When monoclinic CoGe (r2SCAN-relaxed structure, b < c < a) is calculated with r2SCAN + Boltzmann transport with a constant relaxation time (remark: this method missed its lab check on Hall coefficients for a constant mean free path; so anisotropic that a polycrystal's value can lie far from the mean), the directionally averaged low-field Hall coefficient R0 at T = 295 K is 0.406 ×10⁻¹⁰ m³/C.
We ran r2SCAN with spin–orbit coupling + Boltzmann transport with a constant relaxation time on CsCl-type ScCd (r2SCAN lattice parameters and atomic positions) (remark: the same calculation in r2SCAN missed its lab check on Hall coefficients for a constant mean free path) and found that its ordinary RH at 295 K (low-field limit, negative if electron-like) is 1.35 ×10⁻¹⁰ m³/C.
When IrTe2 (C2) (r2SCAN structure, axes b < a < c) is calculated with LAK + Boltzmann transport with a constant mean free path (remark: the same calculation in r2SCAN missed its lab check; without dispersion, so weakly bound layers or chains may lie too far apart; the mean Hall coefficient's sign depends on the scattering that is assumed; so anisotropic that a polycrystal's value can lie far from the mean), the directionally averaged low-field Hall coefficient R0 at T = 295 K is 5.30 ×10⁻¹⁰ m³/C.
When LuB4 (P4/mbm) (r2SCAN structure) is calculated with r2SCAN + Boltzmann transport with a constant mean free path (remark: this method missed its lab check; the bands' parts of the mean Hall coefficient nearly cancel, so unequal scattering could change even its sign; so anisotropic that a polycrystal's value can lie far from the mean), the ordinary RH at 295 K (H ∥ a, low-field limit, negative if electron-like) is -1.64 ×10⁻¹⁰ m³/C, the 295 K low-field ordinary Hall coefficient (B along c, electrons negative, holes positive) is -11.2 ×10⁻¹⁰ m³/C and the directionally averaged low-field Hall coefficient R0 at T = 295 K is -4.83 ×10⁻¹⁰ m³/C.
When the La-Ir compound La7Ir3 (P63mc) (r2SCAN lattice parameters and atomic positions) is calculated with r2SCAN with spin–orbit coupling + Boltzmann transport with a constant mean free path (remark: the same calculation in r2SCAN missed its lab check), the ordinary RH at 295 K (H ∥ a, low-field limit, negative if electron-like) is 5.43 ×10⁻¹⁰ m³/C, the 295 K low-field ordinary Hall coefficient (B along c, electrons negative, holes positive) is -4.84 ×10⁻¹⁰ m³/C and the directionally averaged low-field Hall coefficient R0 at T = 295 K is 2.01 ×10⁻¹⁰ m³/C.
When the zirconium cobalt boride ZrCo3B2 (P6/mmm) (r2SCAN lattice parameters and atomic positions) is calculated with r2SCAN + Boltzmann transport with a constant relaxation time (remark: this method missed its lab check on Hall coefficients for a constant mean free path; the lattice has imaginary phonons at 295 K in one or more functionals; the mean Hall coefficient's sign depends on the scattering that is assumed; so anisotropic that a polycrystal's value can lie far from the mean), the ordinary RH at 295 K (H ∥ a, low-field limit, negative if electron-like) is 1.21 ×10⁻¹⁰ m³/C, the 295 K low-field ordinary Hall coefficient (B along c, electrons negative, holes positive) is -2.18 ×10⁻¹⁰ m³/C and the directionally averaged low-field Hall coefficient R0 at T = 295 K is 0.083 ×10⁻¹⁰ m³/C.
We ran r2SCAN with spin–orbit coupling + Boltzmann transport with a constant mean free path on the tantalum boride Ta5B6 (Cmmm) (r2SCAN cell and atomic positions, with b > c > a) (remark: the same calculation in r2SCAN missed its lab check) and found that its ordinary RH at 295 K (H ∥ a, low-field limit, negative if electron-like) is -5.51 ×10⁻¹⁰ m³/C, its ordinary Hall effect (OHE) coefficient in a weak b-axis magnetic field at 295 K (negative for electrons) is -2.51 ×10⁻¹⁰ m³/C, its 295 K low-field ordinary Hall coefficient (B along c, electrons negative, holes positive) is -0.903 ×10⁻¹⁰ m³/C and its directionally averaged low-field Hall coefficient R0 at T = 295 K is -2.98 ×10⁻¹⁰ m³/C.
We ran r2SCAN with spin–orbit coupling + Boltzmann transport with a constant relaxation time on the Ba-Pb compound BaPb (Cmcm) (r2SCAN-optimized geometry with lattice parameters c < a < b) (remark: the same calculation in r2SCAN missed its lab check on Hall coefficients for a constant mean free path; a component's sign depends on the scattering that is assumed; so anisotropic that a polycrystal's value can lie far from the mean) and found that its ordinary RH at 295 K (H ∥ a, low-field limit, negative if electron-like) is -43.3 ×10⁻¹⁰ m³/C, its ordinary Hall effect (OHE) coefficient in a weak b-axis magnetic field at 295 K (negative for electrons) is 6.08 ×10⁻¹⁰ m³/C, its 295 K low-field ordinary Hall coefficient (B along c, electrons negative, holes positive) is -27.9 ×10⁻¹⁰ m³/C and its directionally averaged low-field Hall coefficient R0 at T = 295 K is -21.7 ×10⁻¹⁰ m³/C.